At the ωB97X-D3(BJ) level, gaseous InMe(hfac) (name: (hexafluoroacetylacetonato)(methyl)indium) shows a Hirshfeld charge on In of 0.45 e, a Hirshfeld charge of the methyl ligand of -0.11 e, a Hirshfeld charge on the hexafluoroacetylacetonato ligand of -0.35 e, a Hirshfeld atomic spin population of indium of 0.69, a Hirshfeld spin population on the methyl ligand of 0.24 and a Hirshfeld spin population on the hexafluoroacetylacetonato ligand of 0.07.
According to ωB97X-D3(BJ), gaseous InCl3(CO) (name: carbonyltrichloroindium) has a Hirshfeld charge on In of 0.58 e, a Hirshfeld charge on each Cl atom of -0.25 e and a carbonyl ligand Hirshfeld charge q(CO) of 0.16 e.
At the ωB97X-D3(BJ) level, gaseous InCl2(OSiMe3)⁺ (doublet, cation of: dichloro(trimethylsiloxo)indium) shows a Hirshfeld charge on In of 0.80 e, a least positive Hirshfeld charge at a single Cl center of -0.17 e, a maximum Hirshfeld atomic charge q_max(Cl) of -0.14 e, a Hirshfeld charge on the trimethylsiloxo ligand of 0.51 e, a Hirshfeld atomic spin population of indium of 0.00 and a Hirshfeld spin population on each Cl atom of 0.00.
At the ωB97X-D3(BJ) level, gaseous In(NH2)2 (name: diamidoindium) shows a Hirshfeld charge on In of 0.46 e, a charge on each amido ligand (Hirshfeld) of -0.23 e, a Hirshfeld atomic spin population of indium of 0.69 and a ρ_spin(Hirshfeld) per NH₂ ligand of 0.15.
At the ωB97X-D3(BJ) level, gaseous InHEt (name: ethylhydridoindium) shows a Hirshfeld charge on In of 0.34 e, a q_Hirshfeld(terminal H on central In) of -0.16 e, an ethyl ligand charge (Hirshfeld) of -0.17 e, a Hirshfeld atomic spin population of indium of 0.71, a spin population (Hirshfeld) of the terminal hydrogen attached to the central indium of 0.11 and a Hirshfeld spin population summed over the atoms of the ethyl ligand of 0.18.
At the ωB97X-D3(BJ) level, gaseous InMe2(NiPr2)⁺ (doublet, cation of: (diisopropylamido)dimethylindium) shows a Hirshfeld charge on In of 0.66 e, a Hirshfeld partial charge on each Me ligand of -0.08 e, a Hirshfeld charge on the diisopropylamido ligand of 0.50 e, a Hirshfeld atomic spin population of indium of 0.01, a Hirshfeld fragment spin population per methyl ligand of 0.01 and a Hirshfeld spin population on the diisopropylamido ligand of 0.97.
At the ωB97X-D3(BJ) level, gaseous InMe3(thf)⁺ (doublet, cation of: trimethyl(tetrahydrofuran)indium) shows a Hirshfeld charge on In of 0.65 e, a lowest Hirshfeld charge on a single methyl ligand of -0.08 e, a maximum Hirshfeld charge on a single methyl ligand of 0.18 e, a Hirshfeld charge on the tetrahydrofuran ligand of 0.32 e, a Hirshfeld atomic spin population of indium of 0.12 and a lowest spin population on any one methyl ligand from Hirshfeld analysis of 0.04.
At the ωB97X-D3(BJ) level, gaseous InH(OEt)⁻ (singlet, anion of: ethoxohydridoindium) shows a Hirshfeld charge on In of -0.15 e, a q_Hirshfeld(terminal H on central In) of -0.28 e and a stockholder (Hirshfeld) charge on the EtO ligand of -0.57 e.
At the ωB97X-D3(BJ) level, gaseous InMe2(O2CH)⁺ (doublet, cation of: (formato)dimethylindium) shows a Hirshfeld charge on In of 0.83 e, a lowest Hirshfeld charge on a single methyl ligand of 0.05 e, a maximum Hirshfeld charge on a single methyl ligand of 0.26 e, a Hirshfeld charge on the formato ligand of -0.14 e, a Hirshfeld atomic spin population of indium of 0.14 and a lowest spin population on any one methyl ligand from Hirshfeld analysis of 0.09.
At the ωB97X-D3(BJ) level, gaseous InCl(NEt2)⁻ (singlet, anion of: chloro(diethylamido)indium) shows a Hirshfeld charge on In of 0.00 e, a Hirshfeld charge on Cl of -0.49 e and a sum of Hirshfeld atomic charges over the diethylamido ligand of -0.51 e.
At the ωB97X-D3(BJ) level, gaseous InPhCl2⁻ (doublet, anion of: dichloro(phenyl)indium) shows a Hirshfeld charge on In of 0.24 e, a Hirshfeld charge on the phenyl ligand of -0.38 e, a Hirshfeld charge on each Cl atom of -0.43 e, a Hirshfeld atomic spin population of indium of 0.70, a Hirshfeld spin population on the phenyl ligand of 0.15 and a Hirshfeld spin population on each Cl atom of 0.08.
At the ωB97X-D3(BJ) level, gaseous InCl(AsH3)⁻ (doublet, anion of: (arsine)chloroindium) shows a Hirshfeld charge on In of -0.42 e, a Hirshfeld charge on Cl of -0.50 e, a Hirshfeld charge on the arsine ligand of -0.09 e, a Hirshfeld atomic spin population of indium of 0.88, a Hirshfeld atomic spin population of chlorine of 0.04 and a Hirshfeld spin population on the arsine ligand of 0.08.
According to ωB97X-D3(BJ), gaseous In(OAc)3⁻ (doublet, anion of: tris(acetato)indium) has a Hirshfeld charge on In of 0.52 e, a Hirshfeld charge on each acetato ligand of -0.51 e, a Hirshfeld atomic spin population of indium of 0.70 and a Hirshfeld spin population on each acetato ligand of 0.10.
According to ωB97X-D3(BJ), gaseous InMe2(NEt2)⁻ (doublet, anion of: (diethylamido)dimethylindium) has a Hirshfeld charge on In of 0.17 e, a Hirshfeld partial charge on each Me ligand of -0.34 e, a sum of Hirshfeld atomic charges over the diethylamido ligand of -0.49 e, a Hirshfeld atomic spin population of indium of 0.68, a Hirshfeld fragment spin population per methyl ligand of 0.1 and a net Hirshfeld spin of the N(C2H5)2 fragment of 0.13.
At the ωB97X-D3(BJ) level, gaseous InCl3(NHMe2)⁻ (doublet, anion of: trichloro(dimethylamine)indium) shows a Hirshfeld charge on In of 0.28 e, a least positive Hirshfeld charge at a single Cl center of -0.44 e, a maximum Hirshfeld atomic charge q_max(Cl) of -0.43 e, a Hirshfeld charge on the dimethylamine ligand of 0.03 e, a Hirshfeld atomic spin population of indium of 0.60 and a minimum Hirshfeld spin population on any Cl atom of 0.11.
At the ωB97X-D3(BJ) level, gaseous InMe2(dmae)⁻ (doublet, rearranged, anion of: (2-dimethylaminoethoxo)dimethylindium) (remark: the ion is at best metastable) shows a Hirshfeld charge on In of 0.20 e and a Hirshfeld atomic spin population of indium of 0.71.
According to ωB97X-D3(BJ), gaseous InMe2(SMe)⁺ (doublet, cation of: (methanethiolato)dimethylindium) has a Hirshfeld charge on In of 0.73 e, a Hirshfeld partial charge on each Me ligand of -0.04 e, a Hirshfeld charge on the methanethiolato ligand of 0.36 e, a Hirshfeld atomic spin population of indium of 0.03, a Hirshfeld fragment spin population per methyl ligand of 0 and a Hirshfeld spin population on the methanethiolato ligand of 0.97.
At the ωB97X-D3(BJ) level, gaseous InH3(NCMe)⁻ (doublet, in loosely held pieces, anion of: (acetonitrile)trihydridoindium) shows a Hirshfeld charge on In of -0.22 e and a Hirshfeld atomic spin population of indium of 0.82.
At the ωB97X-D3(BJ) level, gaseous InH2(iPr) (name: dihydrido(isopropyl)indium) shows a Hirshfeld charge on In of 0.47 e, a Hirshfeld charge per terminal H on the central In atom of -0.16 e and a Hirshfeld charge q(iPr) of -0.15 e.
At the ωB97X-D3(BJ) level, gaseous InMe2(SiCl3)⁺ (doublet, cation of: dimethyl(trichlorosilyl)indium) shows a Hirshfeld charge on In of 0.69 e, a Hirshfeld partial charge on each Me ligand of -0.02 e, a Hirshfeld charge on the trichlorosilyl ligand of 0.36 e, a Hirshfeld atomic spin population of indium of 0.18, a Hirshfeld fragment spin population per methyl ligand of 0.04 and a Hirshfeld spin population on the trichlorosilyl ligand of 0.74.
According to ωB97X-D3(BJ), gaseous InMe(NMe3) (name: methyl(trimethylamine)indium) has a Hirshfeld charge on In of 0.12 e, a Hirshfeld charge of the methyl ligand of -0.30 e and a Hirshfeld charge on the trimethylamine ligand of 0.17 e.
At the ωB97X-D3(BJ) level, gaseous InMe(hfac)⁺ (singlet, cation of: (hexafluoroacetylacetonato)(methyl)indium) shows a Hirshfeld charge on In of 0.93 e, a Hirshfeld charge of the methyl ligand of 0.08 e and a Hirshfeld charge on the hexafluoroacetylacetonato ligand of -0.01 e.
According to ωB97X-D3(BJ), gaseous InCl3(NMe3)⁻ (doublet, anion of: trichloro(trimethylamine)indium) has a Hirshfeld charge on In of 0.30 e, a Hirshfeld charge on each Cl atom of -0.43 e, a Hirshfeld charge on the trimethylamine ligand of -0.02 e, a Hirshfeld atomic spin population of indium of 0.57, a Hirshfeld spin population on each Cl atom of 0.14 and a Hirshfeld spin population on the trimethylamine ligand of 0.01.
At the ωB97X-D3(BJ) level, gaseous InMe3(thf) (name: trimethyl(tetrahydrofuran)indium) shows a Hirshfeld charge on In of 0.49 e, a Hirshfeld partial charge on each Me ligand of -0.23 e and a Hirshfeld charge on the tetrahydrofuran ligand of 0.21 e.